DFT results

With GGA-PBE, we obtain for Mg2CoH5 in P4/nmm a G-modulus of 54 GPa and a Young's modulus E of 130 GPa.
With r²SCAN, we obtain for Eu3SnO in Pm-3m a G-modulus of 40.7 GPa and a Young's modulus E of 98 GPa.
Calculations on GdSb2O4I in P4/mmm with r²SCAN yield a G-modulus of 42 GPa and a Young's modulus E of 105 GPa.
Calculations on the calcium gallium germanide CaGaGe in #194 with r²SCAN yield a G-modulus of 38.9 GPa and a Young's modulus E of 94 GPa.
With r²SCAN, we obtain for the strontium calcium rhodium arsenide SrCaRh4As4 in #123 (spin-paired calculation) a G-modulus of 25 GPa and a Young's modulus E of 67 GPa.
With r²SCAN, we obtain for double perovskite Sr2ScTaO6 in #14 a G-modulus of 91.3 GPa and a Young's modulus E of 231 GPa.
With GGA-PBE, we obtain for alpha-diplatinum silicide a G-modulus of 67.6 GPa and a Young's modulus E of 183 GPa.
With r²SCAN, we obtain for Cr3Si-type Mo3Be a G-modulus of 115 GPa and a Young's modulus E of 297 GPa.